DFT results

Crystal  Method  Remark  Result
Zn3Sb/a-HfO2 interface  r²SCAN  a learned potential made the glass; this method failed a lab check: effective work function on HfO₂  effective metal work function 3.96 eV
HfRu/a-Al2O3 interface  r²SCAN  a learned potential made the glass; this method failed a lab check: effective work function on HfO₂  effective metal work function 3.64 eV
BaMn/a-Al2O3 interface  r²SCAN  a learned potential made the glass; this method failed a lab check: effective work function on HfO₂  effective metal work function 3.31 eV
MnRh on amorphous Al2O3  r²SCAN  a learned potential made the glass; this method failed a lab check: effective work function on HfO₂  effective metal work function 4.54 eV
TaZr/a-HfSiO4 interface  r²SCAN  a learned potential made the glass; this method failed a lab check: effective work function on HfO₂  effective metal work function 3.99 eV
V/a-ZrO2 interface  r²SCAN  a learned potential made the glass; this method failed a lab check: effective work function on HfO₂  effective metal work function 3.88 eV
Mo3In/a-SiO2 interface  r²SCAN  a learned potential made the glass  effective metal work function 4.21 eV; work function of the separated electrode 4.27 eV; unrelaxed work of separation 0.307 J/m2
CoIr/a-ZrO2 interface  r²SCAN  a learned potential made the glass; this method failed a lab check: effective work function on HfO₂  effective metal work function 4.71 eV
Sn3Mo on amorphous ZrO2  r²SCAN  a learned potential made the glass; this method failed a lab check: effective work function on HfO₂  effective metal work function 4.30 eV
Mo3Ni on amorphous SiO2  r²SCAN  a learned potential made the glass  effective metal work function 4.16 eV; work function of the separated electrode 4.17 eV; unrelaxed work of separation 1.40 J/m2
HfSb on amorphous ZrO2  r²SCAN  a learned potential made the glass; this method failed a lab check: effective work function on HfO₂  effective metal work function 3.71 eV
Tl3Zr/a-Al2O3 interface  r²SCAN  a learned potential made the glass; this method failed a lab check: effective work function on HfO₂  effective metal work function 3.75 eV
IrRe/a-Al2O3 interface  r²SCAN  a learned potential made the glass; this method failed a lab check: effective work function on HfO₂  effective metal work function 4.77 eV
Sc3Hf on amorphous HfO2  r²SCAN  a learned potential made the glass; this method failed a lab check: effective work function on HfO₂  effective metal work function 3.31 eV
RhTi/a-ZrO2 interface  r²SCAN  a learned potential made the glass; this method failed a lab check: effective work function on HfO₂  effective metal work function 4.01 eV
Lu3Ni/a-HfSiO4 interface  r²SCAN  a learned potential made the glass; this method failed a lab check: effective work function on HfO₂  effective metal work function 3.69 eV
InTi/a-Al2O3 interface  r²SCAN  a learned potential made the glass; this method failed a lab check: effective work function on HfO₂  effective metal work function 4.00 eV
Zr3Pt/a-HfO2 interface  r²SCAN  a learned potential made the glass; this method failed a lab check: effective work function on HfO₂  effective metal work function 3.48 eV
Ir/a-HfO2 interface  r²SCAN  a learned potential made the glass; this method failed a lab check: effective work function on HfO₂  effective metal work function 4.73 eV
Nb3Sb/a-Al2O3 interface  r²SCAN  a learned potential made the glass; this method failed a lab check: effective work function on HfO₂  effective metal work function 4.06 eV
FeRu/a-Al2O3 interface  r²SCAN  a learned potential made the glass; this method failed a lab check: effective work function on HfO₂  effective metal work function 4.38 eV
Al3Pt/a-Al2O3 interface  r²SCAN  a learned potential made the glass; this method failed a lab check: effective work function on HfO₂  effective metal work function 3.68 eV
ScY/a-ZrO2 interface  r²SCAN  a learned potential made the glass; this method failed a lab check: effective work function on HfO₂  effective metal work function 3.65 eV
Os3Sr/a-ZrO2 interface  r²SCAN  a learned potential made the glass; this method failed a lab check: effective work function on HfO₂  effective metal work function 3.57 eV